Computed values

Sb₄Te₃ in R3̄m by PET-MAD-S 1.6 (machine-learned potential) (remark: doubtful: it includes the strain energy of another functional's geometry) => formation energy -0.10 eV per atom
ordered Sn₀.₅Ge₁.₅C₃ in R3m by rSCAN => density of states within about 0.2 eV of the Fermi level 0.158 states/eV per atom
Ga₅Co₄Fe in P4/mmm by LDA => theoretical band gap 0.00 eV
beta-Si₃N₄ by GFN1-xTB (tight binding) => electron effective mass 1.26 electron masses; vs observed: Si3N4 (amorphous): electron mass 0.5 m_e (film, approximate value)
VSe in P6₃/mmc, [11̄00] axis strained uniaxially by +2.4% by LDA (remark: not the ground state) => magnetic moment 1.21 μB per atom
ordered In₀.₈Ga₀.₂N in I4̄ by PBEsol => elastic constant C44 89.74 GPa, Poisson's ratio (Hill average) 0.317, Vickers hardness (empirical estimate) 9.085 GPa, longitudinal speed of sound in a polycrystal 5.734 km/s, transverse speed of sound in a polycrystal 2.969 km/s, elastic Debye temperature 405.1 K
MoNiCl₆ in R3̄ by PBEsol => formation energy -0.79 eV per atom
PdRuF6 in R-3 by PBEsol => lattice constant a 4.996 Å, lattice constant c 14.08 Å, density 5.260 g/cm³, mean distance to the nearest neighbour 1.950 Å